Simulation summary

MgVI4 (#10) by PET-OMat-S+D3(BJ) (machine-learned potential) (remark: without LO-TO splitting) => maximum zone-center phonon frequency (no LO-TO splitting) 249 cm^-1
Nb2Ti3V4 (#164) by r2SCAN => cell volume per atom 15.6 Å3/atom
delta′-Ti2N (#141) by PBEsol+DMFT => calculated band gap 0.00 eV
Zn2Cd2S2SeTe (Amm2) by LDA (remark: doubtful: it includes the strain energy of another functional's geometry) => ΔEf -0.58 eV atom⁻¹
SnCd2STe2 (#164), on the lattice of SnGe2STe2 by HSE06 => calculated band gap 0.00 eV
wurtzite-derived Mg2PN3, -2.4% biaxial strain in the (100) plane by HSE06 => calculated lowest direct bandgap 5.857 eV, hole eff. mass (directional harmonic avg.) 1.075 m0, E_strained − E_unstrained 11.95 meV per atom, average in-plane stress (σxx + σyy)/2 (tensile > 0) -7.309 GPa
Zr3Ti3Sn2 (#187) by r2SCAN => ΔEf -0.31 eV atom⁻¹
C14H12CoN2O10 (P-1), at 2 GPa by r²SCAN+rVV10 => first-shell Co bond distance (max.) 2.088 Å, ΔV/V -7.671 %